Simulation summary

the MoI$_{4}$/Zn(C$_{2}$H$_{5}$)$_{2}$ thermal ALD process for Mo on Mo(110) (doses: 10 Pa for 2 s then 100 Pa for 10 s, with 5 s purges) was studied in a mean-field microkinetic model on r2SCAN+rVV10//rev-vdW-DF2 (worse than guessing on published processes) (remark: this model missed its lab check; no growth of Mo, with solid C favoured; that may be false, as this functional puts deposition too far uphill; not yet steady; the outcome rests on a by-product's vapour pressure, which is very unsure), where its net per-cycle Mo growth at 200 °C equals 0.00 atoms/nm².
Mo(C$_{6}$H$_{6}$)$_{2}$/SiH$_{2}$I$_{2}$ thermal ALD of Mo$_{3}$Si (Mo(C$_{6}$H$_{6}$)$_{2}$ dosed first) on Si-terminated Mo$_{3}$Si(110) (doses: 10 Pa for 2 s then 100 Pa for 10 s, with 5 s purges) was studied in a mean-field microkinetic model on RPBE//rev-vdW-DF2 (worse than guessing on published processes) (remark: this model missed its lab check; the model has no sink for the precursor's carbon, so any that stays limits growth; no growth of Mo3Si; that may be false, as this functional puts deposition too far uphill), where its net per-cycle Mo growth at 400 °C equals 0.00 atoms/nm² and its net per-cycle Si growth at 400 °C equals 0.00 atoms/nm².
thermal ALD of MoSi2 on Si-terminated hexagonal MoSi2(10-11) from MoF5, then SiH4, then H2 (doses: 10 Pa for 2 s then 100 Pa for 10 s then 100 Pa for 10 s, with 5 s purges) was studied in a mean-field microkinetic model on optB88-vdW//rev-vdW-DF2 (worse than guessing on published processes) (remark: this model missed its lab check; some by-products' volatility is assumed; saturation is unsure, as dense layers rebuild the surface; self-limited growth; the amount may depend on the film's assumed reach), where its net per-cycle Mo growth at 200 °C equals 11 atoms/nm², its net per-cycle Si growth at 200 °C equals 22 atoms/nm², its net per-cycle Mo growth at 300 °C equals 14 atoms/nm², its net per-cycle Si growth at 300 °C equals 28 atoms/nm², its net per-cycle Mo growth at 400 °C equals 18 atoms/nm² and its net per-cycle Si growth at 400 °C equals 36 atoms/nm².